Calculated properties

crystal	system	method	shortest bond from adsorbate O to surface Ru [Å]	O-C bond length within the adsorbate [Å]	C-H bond length within the adsorbate [Å]
HCOO on Ru(0001) with 2.9 TMM nm⁻² preadsorbed	1.02 nm² cell, tmm: trimethylenemethane	rev-vdW-DF2	2.13	1.26	1.11